LiOsWO6 [P42nm]
functional: r2SCAN meta-GGA
in-plane (ab) hole effective mass: 2.7 m0
c-axis hole mass mh,c: 4.0 m0

DyVO4 [No. 88]
functional: r2SCAN meta-GGA
in-plane (ab) hole effective mass: 2.2 m0
c-axis hole mass mh,c: 9.7 m0

LaMnSbO6 [P312]
functional: r²SCAN+U
in-plane (ab) hole effective mass: 9.5 m0
c-axis hole mass mh,c: 4.1 m0

KIO2Cl2 [Cmcm]
functional: r²SCAN+rVV10
b-axis hole mass mh,b: 2.3 m0
hole effective mass along a: 4.7 m0
c-axis hole mass mh,c: 31 m0

CdMnI4 [No. 12]
functional: r²SCAN+U+rVV10
b-axis hole mass mh,b: 0.40 m0
m* of holes at 4° from the normal to (001): 5.7 m0
mh at 4° to [100]: 18 m0

Sr2Ca2Mn3TiO12 [No. 6]
functional: r²SCAN+U
hole effective mass along a: 1.4 m0
b-axis hole mass mh,b: 2.7 m0
c-axis hole mass mh,c: 5.8 m0

Ba2Bi2S5 [No. 12]
functional: r²SCAN+rVV10
c-axis hole mass mh,c: 0.24 m0
b-axis hole mass mh,b: 0.47 m0
mh* normal to the bc plane: 13 m0

La2HfO5 [No. 62]
functional: r2SCAN meta-GGA
c-axis hole mass mh,c: 2.3 m0
hole effective mass along a: 6.9 m0
b-axis hole mass mh,b: 11 m0